Simulation summary

Calculations on Ga on Si's site next to interstitial C in 4H-SiC in P63mc (4H polytype, charge 0, spin 1/2, on the quasi-cubic site of Si, about Cs symmetry, nucleus: Si with 4 C at 1.86 to 1.90 Å, 3.27 Å from the atom with the most spin, mean of 2 alike) with r2SCAN on HSE06 geometries (remark: rough, as it's sensitive to the k-mesh; the isotropic part lacks core polarization) yield an isotropic ²⁹Si hyperfine coupling a of -12.6 MHz and an axial ²⁹Si hyperfine coupling b (A∥ = a + 2b) of -0.12 MHz.
With DD-PBE0 on HSE06 geometries, we obtain for tin at a substitutional site adjacent to selenium at a substitutional site in Si (charge +1, spin 1/2, about C3v symmetry, nucleus: Si with 4 Si at 2.35 to 2.36 Å, 8.15 Å from the atom with the most spin, mean of 3 alike) (remark: probably depends on the cell's size; the isotropic part lacks core polarization) an isotropic ²⁹Si hyperfine coupling a of -9.48 MHz and an axial ²⁹Si hyperfine coupling b (A∥ = a + 2b) of -0.20 MHz.